DFT results

compound; system; theory; remark; result
Mo (110), bare; "reaction C2H5S* → C2H4 + SH* at a full inhibitor layer of ethanethiol (bound by EtSH → C2H5S* + ½ H2; 5.9 per nm²), cell footprint 1.54 nm²"; transition-state theory on rev-vdW-DF2//r2SCAN+rVV10; "r2SCAN+rVV10 missed its lab check on layers' densities and losses; the loss may only thin the layer; with estimated vibrations"; "log10 of the net rate per site in s⁻¹, ignoring competing reactions (150 °C) -1.5; log10 of the net rate per site in s⁻¹, ignoring competing reactions (250 °C) 1.3; log10 of the net rate per site in s⁻¹, ignoring competing reactions (350 °C) 3.2; log10 of the net rate per site in s⁻¹, ignoring competing reactions (450 °C) 4.6"
amorphous Si3N4 with 4.3×10¹⁴ cm⁻² NH2 and 4.3×10¹⁴ cm⁻² NH; "reaction Mo(CO)6 → MoC6O6(NH2)* (in which the surface's Si-N bond parts, with what it took from the surface in brackets) at a full inhibitor layer of butyltrihydroxysilane (bound by Si(nBu)(OH)3 + NH2* → SiC4H11O3* + NH3; 3.4 per nm²), less one molecule per cell,, A = 1.16 nm², P = 10 Pa"; transition-state theory on optB88-vdW//r2SCAN+rVV10; "not checked against measurements; its edge-sharing tetrahedra may be unusually reactive; one patch of a glass that a learned potential made; the product can fall back, so it assumes a further step that takes 1 s; the reference layer relaxed to a lower form; the slab has a lower form; with estimated vibrations"; "log10 of the net rate per site in s⁻¹, ignoring competing reactions (150 °C) -16.0; log10 of the net rate per site in s⁻¹, ignoring competing reactions (250 °C) -15.3; log10 of the net rate per site in s⁻¹, ignoring competing reactions (350 °C) -15.0"
bare Cu(111); "reaction [C4H9O3P]H* + Hf(NMe2)4 → [C4H9O3P]Hf(NMe2)3* + HNMe2 (Hf(NMe2)4 = tetrakis(dimethylamido)hafnium) at a full inhibitor layer of butylphosphonic acid (bound by BuPO3H2 → PC4H10O3* + ½ H2; 5.4 per nm²), less one molecule per cell,, 1.48 nm² cell, gas at 10 Pa"; transition-state theory on rev-vdW-DF2//r2SCAN+rVV10; "not checked against measurements; the reference layer relaxed to a lower form; with estimated vibrations"; "log10 of the net rate per site in s⁻¹, ignoring competing reactions (150 °C) -20.2; log10 of the net rate per site in s⁻¹, ignoring competing reactions (250 °C) -17.4; log10 of the net rate per site in s⁻¹, ignoring competing reactions (350 °C) -15.4"
bare Ru(0001); "reaction Hf(OtBu)4 → C16H35HfO4* + H* (by C-H scission; Hf(OtBu)4 = tetrakis(tert-butoxo)hafnium) at a full inhibitor layer of butanethiol (bound by BuSH → C4H9S* + ½ H2; 5.7 per nm²), less one molecule per cell,, 1.57 nm² cell, gas at 10 Pa"; transition-state theory on r2SCAN+rVV10; "not checked against measurements; assumes that the H is carried off; with estimated vibrations"; "log10 of the net rate per site in s⁻¹, ignoring competing reactions (150 °C) -18.0; log10 of the net rate per site in s⁻¹, ignoring competing reactions (250 °C) -15.7; log10 of the net rate per site in s⁻¹, ignoring competing reactions (350 °C) -14.0"
W (110), bare; "reaction Mo(cht)(CO)3 → C10H7MoO3* + H* (by C-H scission; Mo(cht)(CO)3 = tricarbonyl(cycloheptatriene)molybdenum) at a full inhibitor layer of (dimethylamino)trimethylsilane (bound by SiMe3(NMe2) → SiC5H14N* + ½ H2; 2.0 per nm²), less one molecule per cell,, A = 1.48 nm², P = 10 Pa"; transition-state theory on optB88-vdW//r2SCAN+rVV10; "not checked against measurements; an unconfirmed saddle; assumes that the H is carried off; other bonds change too; with estimated vibrations"; "log10 of the net rate per site in s⁻¹, ignoring competing reactions (150 °C) 2.8; log10 of the net rate per site in s⁻¹, ignoring competing reactions (250 °C) 4.0; log10 of the net rate per site in s⁻¹, ignoring competing reactions (350 °C) 4.1"
amorphous Al2O3 with 7.2 OH/nm²; "reaction Ru(tmm)(CO)3 → Ru(tmm)(CO)2* + CO (Ru(tmm)(CO)3 = tricarbonyl(trimethylenemethane)ruthenium) at a full inhibitor layer of acetylacetone (enol) (bound by Hacac + OH* → C5H7O2* + H2O; 3.6 per nm²), less one molecule per cell,, A = 1.11 nm², P = 10 Pa"; transition-state theory on r2SCAN+rVV10; "not checked against measurements; an unconfirmed saddle; one patch of a glass that a learned potential made; the slab has a lower form; with estimated vibrations"; "log10 of the net rate per site in s⁻¹, ignoring competing reactions (150 °C) -21.2; log10 of the net rate per site in s⁻¹, ignoring competing reactions (250 °C) -17.2; log10 of the net rate per site in s⁻¹, ignoring competing reactions (350 °C) -14.5"
amorphous SiO2 with 4.1 OH/nm²; "reaction O-H* + RuO4 → O-RuO3(OH)* at a full inhibitor layer of butyltrihydroxysilane (bound by Si(nBu)(OH)3 + H* → SiC4H11O2* + H2O; 2.8 per nm²), A = 1.45 nm², P = 10 Pa"; transition-state theory on HSE06-D3(BJ)//r2SCAN+rVV10; "not checked against measurements; one patch of a glass that a learned potential made; the product can fall back, so it assumes a further step that takes 1 s; the slab has a lower form; with estimated vibrations"; "log10 of the net rate per site in s⁻¹, ignoring competing reactions (150 °C) -25.2; log10 of the net rate per site in s⁻¹, ignoring competing reactions (250 °C) -22.7; log10 of the net rate per site in s⁻¹, ignoring competing reactions (350 °C) -21.0"
amorphous TiO2 with 4.1 OH/nm²; "reaction O-H* + Hf(NMe2)4 → O-Hf(NMe2)3* + HNMe2 (Hf(NMe2)4 = tetrakis(dimethylamido)hafnium) at a full inhibitor layer of 3-hexyne (bound by hexyne + H* → C6H11*; 2.7 per nm²), A = 1.46 nm², P = 10 Pa"; transition-state theory on r2SCAN+rVV10; "not checked against measurements; an unconfirmed saddle; one patch of a glass that a learned potential made; with estimated vibrations"; "log10 of the net rate per site in s⁻¹, ignoring competing reactions (150 °C) -8.7; log10 of the net rate per site in s⁻¹, ignoring competing reactions (250 °C) -8.3; log10 of the net rate per site in s⁻¹, ignoring competing reactions (350 °C) -8.0"
pristine (100) surface of TiN; "reaction Ru(EtCp)2 → C14H17Ru* + H* (by C-H scission, on the surface's metal atoms; Ru(EtCp)2 = bis(ethylcyclopentadienyl)ruthenium) at a full inhibitor layer of N,N-dimethylaniline (bound by PhNMe2 → C8H10N* + ½ H2; 2.2 per nm²), less one molecule per cell,, A = 1.78 nm², P = 10 Pa"; transition-state theory on rev-vdW-DF2//r2SCAN+rVV10; "not checked against measurements; a higher saddle may lie on the way; an unconfirmed saddle; assumes that the H is carried off; its electronic state is in doubt; with estimated vibrations"; "log10 of the net rate per site in s⁻¹, ignoring competing reactions (150 °C) -16.8; log10 of the net rate per site in s⁻¹, ignoring competing reactions (250 °C) -13.8; log10 of the net rate per site in s⁻¹, ignoring competing reactions (350 °C) -11.7"
hydroxylated monoclinic ZrO2(-111), with 4.5 bridging OH per nm²; "reaction C5H7O2* + H2 → Hacac + H* at a full inhibitor layer of acetylacetone (enol) (bound by Hacac + OH* → C5H7O2* + H2O; 3.0 per nm²), 1.33 nm² cell, gas at 10 Pa"; transition-state theory on rev-vdW-DF2//r2SCAN+rVV10; "r2SCAN+rVV10 missed its lab check on layers' densities and losses; the loss may only thin the layer"; "log10 of the net rate per site in s⁻¹, ignoring competing reactions (150 °C) -23.8; log10 of the net rate per site in s⁻¹, ignoring competing reactions (250 °C) -18.6; log10 of the net rate per site in s⁻¹, ignoring competing reactions (350 °C) -15.1; log10 of the net rate per site in s⁻¹, ignoring competing reactions (450 °C) -12.6"
amorphous HfO2 with 6.7 OH/nm²; "reaction O-[C5H13O2Si]* + HfCp(NMe2)3 → O-Hf(C5H5)(NMe2)2* + [C5H13O2Si]NMe2* (HfCp(NMe2)3 = (cyclopentadienyl)tris(dimethylamido)hafnium) at a full inhibitor layer of trimethoxy(propyl)silane (bound by Si(nPr)(OMe)3 + H* → SiC5H13O2* + CH4O; 2.5 per nm²), less one molecule per cell,, A = 1.19 nm², P = 10 Pa"; transition-state theory on r2SCAN+rVV10; "not checked against measurements; a by-product's leaving isn't counted; a higher saddle may lie on the way; an unconfirmed saddle; one patch of a glass that a learned potential made; other bonds change too; the product can fall back, so it assumes a further step that takes 1 s; with estimated vibrations"; "log10 of the net rate per site in s⁻¹, ignoring competing reactions (150 °C) -18.6; log10 of the net rate per site in s⁻¹, ignoring competing reactions (250 °C) -18.3; log10 of the net rate per site in s⁻¹, ignoring competing reactions (350 °C) -18.3"
Co (0001), bare; "reaction C6H6N* + H2 → aniline + H* at a full inhibitor layer of aniline (bound by aniline → C6H6N* + ½ H2; 2.0 per nm²), A = 1.47 nm², P = 10 Pa"; transition-state theory on optB88-vdW//r2SCAN+rVV10; "r2SCAN+rVV10 missed its lab check on layers' densities and losses; the loss may only thin the layer"; "log10 of the net rate per site in s⁻¹, ignoring competing reactions (150 °C) -2.4; log10 of the net rate per site in s⁻¹, ignoring competing reactions (250 °C) -1.5; log10 of the net rate per site in s⁻¹, ignoring competing reactions (350 °C) -0.8; log10 of the net rate per site in s⁻¹, ignoring competing reactions (450 °C) -0.4"
amorphous InGaZnO4 with 6.9 OH/nm²; "reaction O-H* + HfCl4 → O-HfCl3* + HCl at a full inhibitor layer of aniline (bound by aniline + OH* → C6H6N* + H2O; 4.3 per nm²), less one molecule per cell,, A = 1.16 nm², P = 10 Pa"; transition-state theory on rev-vdW-DF2//r2SCAN+rVV10; "not checked against measurements; from a constrained structure, not a true saddle; one patch of a glass that a learned potential made; the slab has a lower form; with estimated vibrations"; "log10 of the net rate per site in s⁻¹, ignoring competing reactions (150 °C) -0.1; log10 of the net rate per site in s⁻¹, ignoring competing reactions (250 °C) -0.5; log10 of the net rate per site in s⁻¹, ignoring competing reactions (350 °C) -0.7"